## YAsSe (Pnma), (010) surface, 7.7 Å film
HSE06 results
ionization potential: 5.3 eV